First-principles data

r²SCAN + harmonic transition-state theory predicts that a Si dangling bond (backed by three Si) near the interface of Al2O3 on Si(001) (0.5 Å into the Si from interface 2, the lower (001) face of Si against Al2O3, total charge 0, reaction: Si-H + H2O → Si-OH + H2) (remark: one path at one site in one model; only H's modes are counted; no tunnelling; not checked against measurements) has a kinetic isotope effect on the reverse rate constant, k$_H$/k$_D$, at 125 °C of 2.1 and a kinetic isotope effect on the reverse rate constant, k$_H$/k$_D$, at 400 °C of 2.1. r²SCAN with a full core hole predicts that an O atom (of a hydroxyl; neighbours Zn at 2.02 Å (which has 4 O), Zn at 2.08 Å (4 O), In at 2.46 Å (5 O); H at 0.989 Å; 0.99 Å from the defect) at interstitial H (charge +1; as a hydroxyl; nearest metals Zn at 2.2 Å, Zn at 2.4 Å, Ga at 2.4 Å, In at 2.7 Å and Zn at 2.8 Å) in amorphous oxide with a metal composition of In:Ga:Zn = 1:3:6 (remark: such values missed their lab check; a learned potential made the glass) has an O K-edge XANES onset shift (same atom, with defect minus without) of 1.43 eV and an O K-edge NEXAFS centroid shift referenced to the same atom without the defect of 0.83 eV. r²SCAN+rVV10 predicts that the band of the W-C stretch of CH bonded to two C and W (mixed with the skeletal bend at CH bonded to two C and three W; bend of CH bonded to two C and W; the higher in wavenumber of 2 such; one mode per cell) at the reacting site after the step RuCp2 → Ru(C5H5)* + C5H5* on W(110) with no preadsorbed species (1.1 nm² per periodic cell) (remark: the product may have lower forms) has a mean internuclear distance r of the bonds taking part in the stretch of 2.142 angstrom, a Cartesian harmonic force constant k coupling the two atoms along their bond of 9.1 eV/Å² and a band composition (share of the assigned motion) of 28 %. r2SCAN gives a vacancy on the gallium sublattice complexed with the hydrogen interstitial (V$_{Ga}$–H$_{i}$) in monoclinic gallia (Ga site, CN = 4 (O), d$_{avg}$ = 1.84 Å, M = 1 μB (q = +1), 2 μB (q = 0), metastable at q = +1) (remark: may be a broken-symmetry spin state; one charge is never the lowest (negative U); the spin is unsure; such energies were too low in their lab check) a vertical optical emission energy, conduction band to defect, charge +1 before capture of 1.97 eV.